Task: estimate the PBEsol on HSE06 geometries result for Hg on Mg's site in MgO (space group Fm-3m) (charge -1, spin 1/2, about Oh symmetry, nucleus: Mg with 6 O at 2.10 to 2.13 Å, 2.97 Å from the atom with the most spin, mean of 12 alike) (remark: the isotropic part lacks core polarization).
Answer: A_iso(²⁵Mg) -2.21 MHz and anisotropic ²⁵Mg hyperfine coupling constant b (A∥ = a + 2b) -0.10 MHz

Task: estimate the r2SCAN on HSE06 geometries result for Mg on Al's site next to O on N's site in wurtzite AlN (space group P63mc) (charge +1, spin 1/2, about Cs symmetry, nucleus: Mg with 3 N at 1.98 to 2.21 Å and 1 O at 2.02 Å, part of the defect, 2.21 Å from the atom with the most spin) (remark: the isotropic part lacks core polarization).
Answer: A_iso(²⁵Mg) 7.37 MHz and anisotropic ²⁵Mg hyperfine coupling constant b (A∥ = a + 2b) -1.65 MHz

Task: estimate the r2SCAN on HSE06 geometries result for a complex of a substitutional Mg impurity at the Al site and a substitutional Mg impurity at the Al site in α-alumina (charge +1, spin 3/2, about C1 symmetry, nucleus: Mg with 6 O at 1.90 to 2.28 Å, part of the defect, 2.01 Å from the atom with the most spin) (remark: the ground state is unsure; the isotropic part lacks core polarization).
Answer: A_iso(²⁵Mg) 1.42 MHz and anisotropic ²⁵Mg hyperfine coupling constant b (A∥ = a + 2b) 0.12 MHz